[r²SCAN+U] PrRuO4 (P21/c) (remark: 4f moments left out): total magnetic moment per atom = 0.00 μB per atom
[hybrid DFT (HSE06)] HfW2Be2C4 (P-3m1): volume = 9.6 A^3/atom
[DFT (r2SCAN)] Sc3Pt2AuSnSb2(10-11) (P3m1) (remark: may be polar): surface energy per unit area = 1.43 J m-2
[r²SCAN+rVV10] ordered Rb0.5Na0.5AlTe2 (P4/nbm): volume = 31.4 A^3/atom
[hybrid DFT (HSE06)] MgCN2 (R-3m): total magnetic moment per atom = 0.00 μB per atom
[DFT (r2SCAN)] ordered Ge0.75Si0.25O2 (P2_1/c): volume = 8.9 A^3/atom
[DFT (r2SCAN)] antiperovskite potassium auride oxide: density = 3.85 g/cm³, atomisation energy per atom = 2.59 eV/atom
[r²SCANh] NiIn2O4 (P4_122): ΔHf = -1.71 eV/atom
[phonons at Γ and the response to a field (r²SCAN)] MgGa2GeN4 (I-42m), temperature: 300, bands: hse06, carriers: holes, doping: 19: static dielectric constant used in AMSET = 9.3, effective PO phonon energy ħω_PO = 90 meV
[DFT (r2SCAN)] ZrAlAs (P4/nmm): bulk modulus B = 84 GPa
[DFT (r2SCAN)] zinc sulphide (P4_2/mnm): density = 3.93 g/cm³, E_hull (compound itself excluded from the hull) = 51 meV atom⁻¹, atomisation energy per atom = 3.14 eV/atom; vs observed: ZnS (hexagonal, P63mc): density = 4.09 g/cm³; ZnS (phase not stated): cohesive energy = 3.18 eV per atom (bulk 3D crystal)
[r²SCAN+rVV10] ordered In0.25Ga0.75Sb (P-43m): r2SCAN Boltzmann-transport lattice thermal conductivity κl along the best-conducting direction at room temperature = 17.40 W/mK
[HSE06, on the structure from r²SCAN+U, of the electrons alone, at long wavelengths] LaGdCuO4 (Pbcm): RI = 2.170, Δn = 0.144
[DFT (r2SCAN)] Ti2CuZn (Fm-3m): volume = 14.9 A^3/atom
[r²SCAN+rVV10] Tb4CoFeAlCrO12 (P-1): ΔHf = -3.15 eV/atom
[Boltzmann equation in r²SCAN] ordered In0.75Ga0.25N (I-42m), temperature: 300: direction-averaged lattice contribution to the thermal conductivity at room temperature from Boltzmann transport theory at the r2SCAN level = 61.85 W/mK, r2SCAN BTE phonon thermal conductivity κph in the direction of poorest heat conduction at room temperature = 58.54 W/mK, κL anisotropy (max/min) at room temperature from the r²SCAN phonon BTE = 1.08, average frequency-normalised phonon broadening at room temperature at the r2SCAN level = 0.3 %, off-diagonal fraction κOD/κL at room temperature (BTE, r2SCAN) = 0.18 %